Computed values

rutile SnO$_2$, Al at the Sn position next to a vacant O site, charge +1, atom: O with 1 Al at 1.77 Å and 2 Sn at 2.05 Å, 1.8 Å from the defect by HSE06 ΔSCF on r2SCAN geometries (remark: such values missed their lab check) → O 1s binding energy shift with respect to the pristine bulk 0.25 eV
La_Hf in the TiN(001)/m-HfO$_2$(010)/TiN(001) stack with 7.5 excess O per nm², in the m-HfO$_2$ dielectric, 3.0 Å from the terminating plane of the electrode at interface 1, first shell of 7 O, density per area 9.4×10¹³ cm⁻² by LAK (remark: one site in one model; includes another atom's leaving its site; includes a wider rearrangement of the stack; only its sign was checked against measurements) → shift of the metal/oxide barrier for electrons (positive toward higher effective work function) 0.27 eV
the gas-phase dissociative electron attachment e⁻ + CuCp(OH) → Cu(OH)⁻ + Cp by B2GP-PLYP-D3(BJ)//ωB97X-D3(BJ) (remark: not checked against measurements; the double hybrid and the other functionals disagree) → thermodynamic threshold energy at 0 K 0.47 eV
the reaction MoCl4* + AlH2* → AlH2Cl* + MoCl3* on Mo(110) by harmonic transition-state theory on optB88-vdW//rev-vdW-DF2 (remark: the same calculation in rev-vdW-DF2 missed its lab check on barriers; only an estimate, as no saddle converged) → log10(k$_f$/s⁻¹) at 200 °C, per site at unit coverages 3.7, log10(k$_f$/s⁻¹) at 300 °C, per site at unit coverages 5.0, log10(k$_f$/s⁻¹) at 400 °C, per site at unit coverages 6.0, common logarithm of the rate constant of the back reaction in s⁻¹ per site, at 300 °C and unit coverages 8.9
amorphous HfO2 with 6.7 OH per nm², reaction O-H* + Hf(MeCp)2Me2 → O-Hf(MeCp)Me2* + MeCpH (Hf(MeCp)2Me2 = dimethylbis(methylcyclopentadienyl)hafnium) at a full inhibitor layer of bis(dimethylamino)dimethylsilane (bound by SiMe2(NMe2)2 + H* → SiC4H12N* + C2H7N; 1.7 per nm²), 1.19 nm² cell by r2SCAN+rVV10 (remark: not checked against measurements; a surface atom is drawn up, over an unknown barrier; one patch of a glass that a learned potential made) → ΔE, separated reactants → adsorbed products 2.05 eV, ΔE$_{rxn}$ (separated reactants → separated products) 1.47 eV
adsorbed Ru(cyclo-CCHCHCHCHCH) on the (10-15) facet of ruthenium by rev-vdW-DF2 (remark: this method missed its lab check) → ΔE$_f$ (vs. Ru(s), CH$_4$(g), H$_2$(g)) 4.72 eV
OH/H$_2$O-terminated GaN(0001) (3:1, one ligand on every top Ga) after OH-to-Cl exchange at 8.6 sites/nm², lateral cell area of 1.05 nm² by r2SCAN+rVV10 (remark: a rebuilt layer, which a real surface needn't reach; from a provisional projection; the polar slab has an unscreened field; the starting surface has a lower form) → mean Cl-Ga ICOHP for added Cl bonded to 1 Ga -6.90 eV, mean Cl-Ga bond order (ICOBI) for added Cl bonded to 1 Ga 0.86
surface reaction CH$_2$_ads → CH_ads + H_ads on single-crystal Cu(111) by rev-vdW-DF2 (remark: not checked against measurements) → ΔE$_r$ (each adsorbed species calculated separately) 0.42 eV
amorphous In-Ga-Zn oxide (In:Ga:Zn = 3:1:2), O atom (bonded to 1 Ga and 3 Zn; 3.49 Å from the defect) at interstitial H (charge -1; as H on metal; nearest metals Zn at 1.7 Å, In at 2.0 Å, Ga at 2.9 Å, Zn at 2.9 Å and Zn at 3.2 Å) by r²SCAN (remark: such values missed their lab check; a learned potential made the glass; usually not the lowest form at this charge; the sign means little, as η is near 1) → oxygen-17 quadrupolar coupling C_Q -3.32 MHz, asymmetry parameter η of the electric field gradient tensor 0.94
α-Ga2O3 (R-3c), Y on Ga's site, neutral, 1e20 defects/cm³ by HSE06 (partly with r2SCAN force constants) + T-matrix and Boltzmann transport (remark: the same calculation in r2SCAN missed its lab check) → avg. phonon-defect scattering rate (ΔM only, f = 1.5 THz) 0.021 ns⁻¹, avg. phonon-defect scattering rate (ΔM only, f = 2 THz) 0.078 ns⁻¹, avg. phonon-defect scattering rate (ΔM only, f = 3 THz) 0.73 ns⁻¹, avg. phonon-defect scattering rate (ΔM only, f = 4 THz) 5.2 ns⁻¹, avg. phonon-defect scattering rate (ΔM only, f = 6 THz) 5.6 ns⁻¹, avg. phonon-defect scattering rate (ΔM only, f = 8 THz) 6.5 ns⁻¹
Pt(CH$_3$)(ads) on PtSi(011) (b < a < c setting) with outermost Si layer by RPBE//rev-vdW-DF2 (remark: the same calculation in rev-vdW-DF2 missed its lab check) → ΔE$_f$ (vs. Pt(s), CH$_4$(g), H$_2$(g)) 0.35 eV
the gas-phase reaction Cu(hfac)(OH2) → Cu(hfac) + H2O, hfac: hexafluoroacetylacetonato by a collision-limit estimate on r2SCAN-D4//PBE0-D3(BJ) (remark: not checked against measurements) → upper-bound log10 k(p→∞) at 200 °C, with k in s⁻¹ 6.2, upper-bound log10 k(p→∞) at 300 °C, with k in s⁻¹ 8.0, upper-bound log10 k(p→∞) at 400 °C, with k in s⁻¹ 9.3